First-principles data

Formula  Symmetry  Theory  Result
monoclinic ordered Sr$_{2.5}$Ca$_{0.5}$Sb$_2$  C2/m, no. 12  r²SCAN + SOC  valence spin splitting 0.00 meV; valence spin splitting coefficient α 0.00 eV Å; conduction spin splitting 0.00 meV; conduction spin splitting coefficient α 0.00 eV Å
C3H15Mo3N3S4  P-1  r²SCAN + SOC  valence spin splitting 0.00 meV; valence spin splitting coefficient α 0.00 eV Å; conduction spin splitting 0.00 meV; conduction spin splitting coefficient α 0.00 eV Å
orthorhombic P$_2$O$_3$F$_4$  Pcca, no. 54  r²SCAN + SOC  valence spin splitting 0.00 meV; valence spin splitting coefficient α 0.00 eV Å; conduction spin splitting 0.00 meV; conduction spin splitting coefficient α 0.00 eV Å
tetragonal TiMg$_3$SrN$_4$  I4$_1$/a, no. 88  r²SCAN + SOC  valence spin splitting 0.00 meV; valence spin splitting coefficient α 0.00 eV Å; conduction spin splitting 0.00 meV; conduction spin splitting coefficient α 0.00 eV Å
Ca3HfSi2O9  P21/c  r²SCAN + SOC  valence spin splitting 0.00 meV; valence spin splitting coefficient α 0.00 eV Å; conduction spin splitting 0.00 meV; conduction spin splitting coefficient α 0.00 eV Å
Ba2Ca2Bi3  C2/m  r²SCAN + SOC  valence spin splitting 0.00 meV; valence spin splitting coefficient α 0.00 eV Å; conduction spin splitting 0.00 meV; conduction spin splitting coefficient α 0.00 eV Å
orthorhombic LiSb$_3$O$_4$I$_2$  Amm2, no. 38  r²SCAN + SOC  valence spin splitting 8 meV; conduction spin splitting 150 meV; conduction spin splitting coefficient α 1.7 eV Å
rhombohedral NbCuN$_2$  R$\bar{3}$m, no. 166  r²SCAN + SOC  valence spin splitting 0.00 meV; valence spin splitting coefficient α 0.00 eV Å; conduction spin splitting 0.00 meV; conduction spin splitting coefficient α 0.00 eV Å
KBaInF6  P-31c  r²SCAN + SOC  valence spin splitting 0.00 meV; valence spin splitting coefficient α 0.00 eV Å; conduction spin splitting 0.00 meV; conduction spin splitting coefficient α 0.00 eV Å
orthorhombic Y$_2$SeS$_2$  Immm, no. 71  r²SCAN + SOC  valence spin splitting 0.00 meV; valence spin splitting coefficient α 0.00 eV Å; conduction spin splitting 0.00 meV; conduction spin splitting coefficient α 0.00 eV Å
monoclinic Cd$_2$MgTe$_3$  Cc, no. 9  r²SCAN + SOC  valence spin splitting 0.00 meV; valence spin splitting coefficient α 0.05 eV Å; conduction spin splitting 0.00 meV
rhombohedral La$_3$AsO$_3$  R$\bar{3}$, no. 148  r²SCAN + SOC  valence spin splitting 0.00 meV; valence spin splitting coefficient α 0.00 eV Å; conduction spin splitting 0.00 meV; conduction spin splitting coefficient α 0.00 eV Å
C14H17NO2  P21  r²SCAN + SOC  valence spin splitting 0.00 meV; conduction spin splitting 0.00 meV
cubic Ra$_4$NaB$_3$N$_6$  Im$\bar{3}$m, no. 229  r²SCAN + SOC  valence spin splitting 0.00 meV; valence spin splitting coefficient α 0.00 eV Å; conduction spin splitting 0.00 meV; conduction spin splitting coefficient α 0.00 eV Å
Tl2BrF3  C2/m  r²SCAN + SOC  valence spin splitting 0.00 meV; valence spin splitting coefficient α 0.00 eV Å; conduction spin splitting 0.00 meV; conduction spin splitting coefficient α 0.00 eV Å
triclinic ordered Ba$_{0.5}$Ca$_{1.5}$Si$_5$O$_3$N$_6$  P1, no. 1  r²SCAN + SOC  valence spin splitting 0.00 meV; conduction spin splitting 0.00 meV
LiLuIn2F6  Fm-3m  r²SCAN + SOC  valence spin splitting 0.00 meV; valence spin splitting coefficient α 0.00 eV Å; conduction spin splitting 0.00 meV; conduction spin splitting coefficient α 0.00 eV Å
trigonal In$_2$GeF$_6$  P$\bar{3}$m1, no. 164  r²SCAN + SOC  valence spin splitting 0.00 meV; valence spin splitting coefficient α 0.00 eV Å; conduction spin splitting 0.00 meV; conduction spin splitting coefficient α 0.00 eV Å
orthorhombic Sr$_2$C$_3$  Fdd2, no. 43  r²SCAN + SOC  valence spin splitting 0.00 meV; conduction spin splitting 0.00 meV
monoclinic BaTe$_4$O$_9$  C2/c, no. 15  r²SCAN + SOC  valence spin splitting 0.00 meV; valence spin splitting coefficient α 0.00 eV Å; conduction spin splitting 0.00 meV; conduction spin splitting coefficient α 0.00 eV Å
monoclinic MgCeK$_2$Te$_4$  P2/m, no. 10  r²SCAN + SOC  valence spin splitting 0.00 meV; valence spin splitting coefficient α 0.00 eV Å; conduction spin splitting 0.00 meV; conduction spin splitting coefficient α 0.00 eV Å
triclinic C$_{15}$H$_{10}$ClFO$_3$S  P$\bar{1}$, no. 2  r²SCAN + SOC  valence spin splitting 0.00 meV; valence spin splitting coefficient α 0.00 eV Å; conduction spin splitting 0.00 meV; conduction spin splitting coefficient α 0.00 eV Å
tetragonal CuCaSF  P4/nmm, no. 129  r²SCAN + SOC  valence spin splitting 0.00 meV; valence spin splitting coefficient α 0.00 eV Å; conduction spin splitting 0.00 meV; conduction spin splitting coefficient α 0.00 eV Å
orthorhombic FrHTe  Amm2, no. 38  r²SCAN + SOC  valence spin splitting 13 meV; valence spin splitting coefficient α 0.13 eV Å; conduction spin splitting 9 meV
trigonal K$_3$YP$_2$O$_8$  P$\bar{3}$m1, no. 164  r²SCAN + SOC  valence spin splitting 0.00 meV; valence spin splitting coefficient α 0.00 eV Å; conduction spin splitting 0.00 meV; conduction spin splitting coefficient α 0.00 eV Å
RbSrInBr6  P-31c  r²SCAN + SOC  valence spin splitting 0.00 meV; valence spin splitting coefficient α 0.00 eV Å; conduction spin splitting 0.00 meV; conduction spin splitting coefficient α 0.00 eV Å
CaZn2(OH)6·2H2O  P21/c  r²SCAN + SOC  valence spin splitting 0.00 meV; valence spin splitting coefficient α 0.00 eV Å; conduction spin splitting 0.00 meV; conduction spin splitting coefficient α 0.00 eV Å
RbKIn2Te4  I422  r²SCAN + SOC  valence spin splitting 0.00 meV; conduction spin splitting 0.00 meV
Ba2ZnAs2  Ibam  r²SCAN + SOC  valence spin splitting 0.00 meV; valence spin splitting coefficient α 0.00 eV Å; conduction spin splitting 0.00 meV; conduction spin splitting coefficient α 0.00 eV Å
LiGa(NH2)4  P21/c  r²SCAN + SOC  valence spin splitting 0.00 meV; valence spin splitting coefficient α 0.00 eV Å; conduction spin splitting 0.00 meV; conduction spin splitting coefficient α 0.00 eV Å
cubic SnCoNb  F$\bar{4}$3m, no. 216  r²SCAN + SOC  valence spin splitting 59 meV; conduction spin splitting 0.00 meV; conduction spin splitting coefficient α 0.07 eV Å
superhydrous phase B (Mg$_{10}$Si$_3$O$_{18}$H$_4$)  Pnnm, no. 58  r²SCAN + SOC  valence spin splitting 0.00 meV; valence spin splitting coefficient α 0.00 eV Å; conduction spin splitting 0.00 meV; conduction spin splitting coefficient α 0.00 eV Å